Formula	Symmetry	Case	Functional	Remark	Result
noncentrosymmetric orthorhombic Pca2₁ polymorph of HfO$_2$	-	biaxial strain 0% in the (011) film plane, domain-wall-free polarization switching through the t-phase	r²SCAN+rVV10	-	cell volume per cation at the saddle point 33.25 Å³; calculated VBM–CBM gap (at the transition state) 5.29 eV
Zn grown pseudomorphically on Mo(100)	-	-	RPBE	the same calculation in r2SCAN+rVV10 missed its lab check on wetting	film growth energy per atom for ML 1 with unstrained bulk metal as the reference (negative sign = wetting) -1.14 eV; incremental formation energy per atom of layer 2 vs. unstrained bulk metal 0.09 eV; incremental formation energy per atom of layer 3 vs. unstrained bulk metal 0.09 eV; γ(1 ML/substrate) − γ(bare substrate), with μ$_{metal}$ = E$_{bulk}$ -1.81 J/m²; binding energy per atom of the first monolayer relative to free atoms (positive = bound) 1.88 eV; E$_{buried}$ − E$_{overlayer}$ per film atom, for the first monolayer under the top substrate layer 2.06 eV
reaction CH2C* → CH2* + C* on Si-terminated ZrSi2(021) (axes c < a < b)	-	-	r²SCAN+rVV10//rev-vdW-DF2	the same calculation in rev-vdW-DF2 missed its lab check	forward barrier E$_a$,fwd, referenced to the adsorbed reactant 1.40 eV
complexation equilibrium [Zr(OH)$_4$(H$_2$O)$_2$] + H⁺ + Br⁻ ⇌ [ZrBr(OH)$_3$(H$_2$O)$_2$] + H$_2$O in aqueous medium	-	-	ωB97M-V/C-PCM//B3LYP-D4 with no outer waters and a literature proton hydration energy	not checked against measurements, and ωB97M-V/SMD's mean absolute error on binding constants is 8.1 log units	decimal logarithm of the equilibrium constant K at 25 °C 2.9
the gas-phase reaction Ti(NMe2)3(OiPr) → Ti(NMe2)3(OH) + propene	-	-	ωB97M-V//PBE0-D3(BJ)	not checked against measurements	Δ‡H at 298 K (one step) 263.8 kJ/mol; activation Gibbs energy ΔG‡ at 298 K and 1 bar for a single step 263 kJ/mol; activation Gibbs energy ΔG‡ at 500 K and 1 bar for a single step 263 kJ/mol; activation Gibbs energy ΔG‡ at 700 K and 1 bar for a single step 262 kJ/mol
α-Al$_2$O$_3$	R$\bar{3}$c	Fe on the Al site, neutral charge state, spin moment 5 μ$_B$, orientationally averaged	r²SCAN + T-matrix and Boltzmann transport	this method missed its lab check; leaves out scattering by the defect's spin or reorientation	defect density required to reduce the lattice thermal conductivity by 10% at 300 K 7.4e+19 cm^-3
tetragonal-phase (P4mm) PbTiO$_3$(001) with RuO$_2$-terminated SrRuO$_3$(001) top and bottom contacts shorted together	-	single-domain PbO-terminated slab at -2% biaxial misfit strain, 17 cation layers thick, cubic perovskite SrRuO$_3$ constrained to the slab's in-plane lattice, abrupt contacts	PBEsol on r²SCAN+rVV10 geometries	the same calculation in r2SCAN+rVV10 missed its lab check; sensitive to spin; carriers spilled into the film in r2SCAN+rVV10, so barriers and fields reflect a pinned band edge, not the interface; includes any change in the interface's bonding	Φ$_n$(P away from electrode) − Φ$_n$(P toward electrode) 1.54 eV
a-TiO$_2$ (4.1 OH/nm²)	-	reaction O-H* + Ru(tmm)(CO)3 → O-Ru(CO)3(tmm·H)* (Ru(tmm)(CO)3 = tricarbonyl(trimethylenemethane)ruthenium) at a full inhibitor layer of trimethoxy(propyl)silane (bound by Si(nPr)(OMe)3 + H* → SiC5H13O2* + CH4O; 2.0 per nm²), 1.46 nm² surface unit cell	optB88-vdW//r²SCAN+rVV10	not checked against measurements; one patch of a glass that a learned potential made	energy of the transition state with respect to the separated reactants 1.11 eV; activation barrier relative to the adsorbed state 1.99 eV; transition-state energy difference between the inhibited and uninhibited surfaces (inhibited − uninhibited, each at its best site) 1.01 eV; reaction energy with the products still adsorbed, referenced to the separated reactants -0.46 eV
α-cristobalite SiO$_2$(101) surface with a single-silanol density of 4.9 nm⁻²	-	reaction O-TaCl4* + NH3 → O-TaCl3(NH2)* + HCl (co-reactant's ligand exchange; following O-H* + TaCl5 → O-TaCl4* + HCl; the grafted Ta is bonded to one O and one OH of the surface), surface cell area 1.63 nm²	HSE06-D3(BJ)//r²SCAN+rVV10	not checked against measurements	reactant adsorption energy (negative if bound) -1.54 eV; net reaction energy including product desorption, from separated reactants to separated products 0.40 eV; reaction energy from separated reactants to separated products, best site found 0.37 eV; energy change from separated reactants to products still adsorbed on the surface 0.02 eV; energy cost of desorbing the gaseous product from the surface 0.38 eV
ordered Hf$_{0.5}$Zr$_{0.5}$O$_2$	P$\bar{1}$	Bi on the Zr site, ordered alloy, under the most favorable growth conditions for the defect, Δμ_Bi = -1.56 eV and Δμ_Zr = -9.04 eV relative to the elemental phases	r²SCAN with HSE06 band edges	not checked against measurements	E$_f$(q = +1, E$_F$ = E$_{VBM}$) -0.40 eV; E$_f$(q = 0, E$_F$ = E$_{VBM}$) 1.55 eV; E$_f$(q = -1, E$_F$ = E$_{VBM}$) 3.48 eV; formation energy with the Fermi level at midgap 0.79 eV
amorphous indium gallium zinc oxide with an atomic ratio of In:Ga:Zn = 5:1:3	-	Zn atom (bonded to 4 O; 3.45 Å from the defect) at interstitial H (charge -1; as H on metal; nearest metals Zn at 1.7 Å, In at 1.7 Å, Zn at 2.5 Å, In at 3.1 Å and In at 3.3 Å)	LAK on r²SCAN geometries	such values missed their lab check; a learned potential made the glass; usually not the lowest form at this charge; the sign means little, as η is near 1	⁶⁷Zn NMR quadrupolar coupling parameter C_Q -10.7 MHz
the gas-phase reaction PtCl4 → PtCl3 + Cl	-	-	a collision-limit estimate on r²SCAN-D4//PBE0-D3(BJ)	not checked against measurements; the functionals disagree widely	upper bound on log10(k∞/s⁻¹) at 200 °C -6.9; upper bound on log10(k∞/s⁻¹) at 300 °C -2.7; upper bound on log10(k∞/s⁻¹) at 400 °C 0.2
one N atom replacing one O atom in amorphous In-Zn oxide (In:Zn atomic ratio 1:5)	-	oxygen position formerly bound to four zinc atoms at 1.96, 1.99, 2.01 and 2.09 Å, Fermi level at the bottom of the conduction band, relative to half a molecule each of N$_2$ and O$_2$	DFT (r2SCAN)	a learned potential made the glass; not checked against measurements, and a related check on crystals missed; a single hole may be bound too weakly; one site in one model	charged-state formation energy (q = 0) 4.37 eV
step in which adsorbed MoF₅ and adsorbed SiI₃ react to give adsorbed MoF₄ and adsorbed SiFI₃ on Si-terminated tetragonal MoSi₂(112)	-	-	harmonic transition-state theory on RPBE//rev-vdW-DF2	only an estimate, as no saddle converged	log₁₀(k$_1$/s⁻¹), forward step, per site with θ = 1 for each adsorbed reactant, T = 200 °C -14.0; log₁₀(k$_1$/s⁻¹), forward step, per site with θ = 1 for each adsorbed reactant, T = 300 °C -9.1; log₁₀(k$_1$/s⁻¹), forward step, per site with θ = 1 for each adsorbed reactant, T = 400 °C -5.7
dissociative attachment of an electron to the isolated 1:1 tetrahydrofuran adduct of CuCl to give the CuCl⁻ anion and free THF	-	thf: tetrahydrofuran	ωB97M-V//ωB97X-D3(BJ)	not checked against measurements	thermochemical threshold at 0 K 0.12 eV
Si-I	-	substitutional Ag, charge 0, spin 1/2, about Cs symmetry, nucleus: Ag with 4 Si at 2.45 to 2.48 Å, part of the defect, 2.47 Å from the atom with the most spin	r²SCAN on HSE06 geometries	transition-metal guests' couplings missed their lab check; not the lowest state that a search found; not HSE06's ground state; may be spin-contaminated; sensitive to the k-mesh; rough, as it's sensitive to the k-mesh	b(¹⁰⁷Ag) (A∥ = a + 2b) 31.7 MHz